Compound & Case & Functional & Remark & Result \\
\hline
T-phase (P42/nmc) ZrO$_{2}$ (101) film with 5 layers of metal ions and vacuum on both sides & indices referred to a 3.6 × 3.6 × 5.2 Å cell, 1 × (2 N substituting for 3 O) per 45 Å² surface cell on each side & r2SCAN on r2SCAN+rVV10 geometries & not checked against measurements & parent-crystal ΔE vs. bulk monoclinic (P21/c) 79.8 meV per cation \\
isolated slab with 8 metal-atom layers built from bulk ferroelectric Pca21 Hf$_{0.5}$Zr$_{0.5}$O$_{2}$ in the (101) orientation & polar direction c, Hf/Zr/Hf/Zr plane sequence, each surface loses 3 O per 37 Å² cell and gains 2 F per O lost & r2SCAN on r2SCAN+rVV10 geometries & not checked against measurements & parent-crystal ΔE vs. bulk monoclinic (P21/c) 54.6 meV per cation; vacuum level of the positively polarized surface relative to the negatively polarized surface -0.96 eV \\
T-phase (P42/nmc) HfO$_{2}$ (112) film with 8 layers of metal ions and vacuum on both sides & planes indexed using lattice constants 3.6, 3.6, 5.2 Å, after adsorption of 1 HF on each face of the 36 Å² cell & HSE06 on r2SCAN+rVV10 geometries & not checked against measurements & parent-crystal ΔE vs. bulk monoclinic (P21/c) 154.7 meV per cation \\